Calculated properties

Crystal; Space group; System; Theory; Result; expt.
tetragonal Ag₂S₄SiZn; I4̄; -; DFT-HSE06; formation enthalpy -0.62 eV per atom; -
RbAg3Se2; P-3m1; -; DFT-PBEsol; "elastic constant C13 9.68 GPa; elastic constant C33 10.17 GPa; elastic constant C44 10.50 GPa; VRH Poisson's ratio 0.245; aggregate compressional wave velocity VP 2.155 km s⁻¹; polycrystalline transverse sound velocity 1.252 km s⁻¹"; -
tetragonal AgGaHg₂S₄; I4̄2m; -; BLYP; formation enthalpy -0.45 eV per atom; -
triclinic AuLu₃O₆; P1̄; -; WC; calculated minimum direct energy gap 1.927 eV; -
TiGaB; P-6m2; -0.5% biaxial strain in the (0001) plane; DFT-r2SCAN; frequency of the lowest Γ-point optical mode (negative values denote imaginary frequencies) 58.68 cm-1; -
cubic PtTi₃; Pm3̄n; external pressure of 1.5 GPa; DFT-HSE06; frequency of the lowest Γ-point optical mode (negative values denote imaginary frequencies) 120.3 cm-1; -
weberite-type La₃O₇Ta; Cmcm; +0.5% uniaxial deformation along [100]; N12; calculated minimum direct energy gap 3.673 eV; unstrained La3O7Ta (orthorhombic weberite, Cmcm): band gap 4.6 eV
monoclinic LaN₂; C2/c; -; SevenNet-0 (machine-learned potential); "shear modulus (VRH average) 30.34 GPa; Young's modulus E in the Hill approximation 83.32 GPa; VRH Poisson's ratio 0.373; aggregate compressional wave velocity VP 4.880 km s⁻¹; polycrystalline transverse sound velocity 2.195 km s⁻¹; elastic Debye temperature θD 301.1 K"; -